Calculated properties

At the AM05 level, rhombohedral Ga₃In₂Sb₅ (space group R3m) shows a density of states within about 0.2 eV of the Fermi energy of 0.037 states/eV per atom. According to r2SCAN, monoclinic IrTi₃Si₄ (space group Pm) has a density of states within about 0.2 eV of the Fermi energy of 0.487 states/eV per atom. At the PBE level, orthorhombic ScNa₃As₂ (space group Cmmm) (under an applied pressure of 8 GPa) shows a density of states within about 0.2 eV of the Fermi energy of 0.336 states/eV per atom. At the PBEsol level, hexagonal hafnium mononitride (space group P6₃/mmc) shows a density of states within about 0.2 eV of the Fermi energy of 0.257 states/eV per atom. At the PBE level, HfC (space group Fm-3m) (on the lattice of TaC) shows a density of states within about 0.2 eV of the Fermi energy of 0.137 states/eV per atom, a Voigt–Reuss–Hill shear modulus of 235.8 GPa, a Young's modulus E in the Hill approximation of 582.4 GPa, a C11 of 793.6 GPa, a C12 of 152.5 GPa and a C44 of 191.7 GPa. In the lab, unstrained HfC (B1 NaCl, Fm-3m) shows a shear modulus of 193 GPa, a C11 of 500 GPa (298 K), a C12 of 114 GPa (298 K) and a C44 of 180 GPa (298 K). In the lab, unstrained HfC (rock salt, Fm-3m) shows a Young's modulus of 424 GPa. At the MS2 level, monoclinic BiY₄AsO₄ (space group C2/m) shows a density of states within about 0.2 eV of the Fermi energy of 0.132 states/eV per atom. According to LDA, antiperovskite ZnCNi₃ (biaxially strained by +1% in the (001) plane) has a density of states within about 0.2 eV of the Fermi energy of 0.805 states/eV per atom, a strain-induced change in total energy of 2.957 meV atom⁻¹ and a mean in-plane normal stress in the tension-positive convention of 4.583 GPa. At the r2SCAN+SOC level, TaSiGe2 (space group P-4m2) shows a density of states within about 0.2 eV of the Fermi energy of 0.723 states/eV per atom and a ⟨vF⟩ of 3.357 10⁵ m/s. At the WC level, cubic SnPdCuAg (space group F4̄3m) shows a density of states within about 0.2 eV of the Fermi energy of 0.321 states/eV per atom and a ⟨vF⟩ of 10.34 10⁵ m/s. At the LDA level, tetragonal AlRu₂Ta (space group P4/mmm) shows a density of states within about 0.2 eV of the Fermi energy of 0.230 states/eV per atom and a ⟨vF⟩ of 5.088 10⁵ m/s. At the PBE level, trigonal NiCo₃Fe₂ (space group P3m1) shows a density of states within about 0.2 eV of the Fermi energy of 1.127 states/eV per atom, a spin polarisation near the Fermi level of -66.57 % and a max. atomic spin moment ms of 2.535 μB. At the PBE level, TaTiAl2 (space group I4/mmm) shows a density of states within about 0.2 eV of the Fermi energy of 0.637 states/eV per atom and a ⟨vF⟩ of 3.881 10⁵ m/s. At the LDA level, trigonal TaSiC₂ (space group P3m1) (biaxially strained by +1.5% in the (0001) plane) shows a density of states within about 0.2 eV of the Fermi energy of 0.502 states/eV per atom and a ⟨vF⟩ of 3.329 10⁵ m/s. At the LDA level, tetragonal VTiSr₂O₆ (space group P4/mmm) shows a density of states within about 0.2 eV of the Fermi energy of 0.262 states/eV per atom, a spin polarisation near the Fermi level of 31.54 % and a max. atomic spin moment ms of 0.462 μB. According to SCAN, rhombohedral SnAu₅ (space group R32) has a density of states within about 0.2 eV of the Fermi energy of 0.279 states/eV per atom. According to r2SCAN, monoclinic Mo₄NbTi (space group P2/m) (under an applied pressure of 1.5 GPa) has a density of states within about 0.2 eV of the Fermi energy of 0.743 states/eV per atom. According to PBEsol, hexagonal Al₂Ta (space group P6₂22) (under an applied pressure of 4 GPa) has a density of states within about 0.2 eV of the Fermi energy of 0.679 states/eV per atom. At the PBEsol level, tetragonal niobium(IV) selenide (space group I4₁/amd) shows a density of states within about 0.2 eV of the Fermi energy of 0.411 states/eV per atom. According to LDA, hexagonal Mo₂NbCN₂ (space group P6̄m2) (biaxially strained by -1% in the (112̄0) plane) has a density of states within about 0.2 eV of the Fermi energy of 0.275 states/eV per atom. At the PBE level, Heusler MnRh2Ge (space group Fm-3m) shows a density of states within about 0.2 eV of the Fermi energy of 0.504 states/eV per atom, a ⟨vF⟩ of 3.880 10⁵ m/s, a spin polarisation near the Fermi level of 16.11 % and a max. atomic spin moment ms of 3.665 μB. According to r2SCAN, gamma-TiAl (space group P4/mmm) has a density of states within about 0.2 eV of the Fermi energy of 0.781 states/eV per atom, a ⟨vF⟩ of 4.142 10⁵ m/s, a polarization-averaged intraband plasma energy of 5.002 eV, an in-plane Drude plasma frequency of 5.187 eV, an intraband plasma energy for polarisation parallel to the c axis of 4.609 eV and a ⟨ρλ⟩ (orientational average) of 9.076 10⁻¹⁶ Ω m². According to PBE+D3(BJ), monoclinic In₂SbAsSeTe₅ (space group Pm) (biaxially strained by +2% in the (001) plane) (remark: doubtful) has a density of states within about 0.2 eV of the Fermi energy of 0.243 states/eV per atom. At the PBE level, RuRhNi (space group P3m1) (on the lattice of RuCoNi) shows a density of states within about 0.2 eV of the Fermi energy of 1.381 states/eV per atom, a ⟨vF⟩ of 3.603 10⁵ m/s, a polarization-averaged intraband plasma energy of 7.325 eV, an in-plane Drude plasma frequency of 7.740 eV, an intraband plasma energy for polarisation parallel to the c axis of 6.415 eV and a ⟨ρλ⟩ (orientational average) of 4.439 10⁻¹⁶ Ω m². At the r2SCAN level, tetragonal ReCrS₆ (space group P4/m) (under an applied pressure of 10 GPa) shows a density of states within about 0.2 eV of the Fermi energy of 0.394 states/eV per atom. At the PBEsol level, trigonal VMnPSb (space group P3m1) (under an applied pressure of 2 GPa) shows a density of states within about 0.2 eV of the Fermi energy of 0.576 states/eV per atom, a ⟨vF⟩ of 2.234 10⁵ m/s, a spin polarisation near the Fermi level of -30.71 % and a max. atomic spin moment ms of 1.992 μB. At the PBE level, tetragonal CoMnB₂ (space group I4̄m2) shows a density of states within about 0.2 eV of the Fermi energy of 0.605 states/eV per atom, a spin polarisation near the Fermi level of 31.36 % and a max. atomic spin moment ms of 1.573 μB. At the PBEsol level, Ti3V2N5 (space group R-3m) (at 20 GPa) (remark: doubtful) shows a density of states within about 0.2 eV of the Fermi energy of 0.452 states/eV per atom. According to PBE, cubic RuMoWTa (space group F4̄3m) (biaxially strained by +2% in the (001) plane) has a density of states within about 0.2 eV of the Fermi energy of 0.830 states/eV per atom, a ⟨vF⟩ of 3.598 10⁵ m/s, a strain-induced change in total energy of 18.09 meV atom⁻¹ and a mean in-plane normal stress in the tension-positive convention of 8.826 GPa. At the PBE+D3(BJ) level, ε-Cu3Sn (space group Pmmn) (-2% uniaxial strain along [001]) shows a density of states within about 0.2 eV of the Fermi energy of 0.260 states/eV per atom. According to r2SCAN, Ag2CuSn (space group Pm) (-1.2% biaxial strain in the (001) plane) has a density of states within about 0.2 eV of the Fermi energy of 0.247 states/eV per atom and a mean in-plane normal stress in the tension-positive convention of -0.996 GPa. At the PBE level, tetragonal NiW (space group P4/mmm) (biaxially strained by -3.6% in the (001) plane) (remark: doubtful: the average over energy may be far from the value at the Fermi level itself, and can even change the other way) shows a density of states within about 0.2 eV of the Fermi energy of 1.046 states/eV per atom. According to r2SCAN, hexagonal HfSTe (space group P6₃mc) (keeping the MoSTe lattice) has a density of states within about 0.2 eV of the Fermi energy of 0.825 states/eV per atom.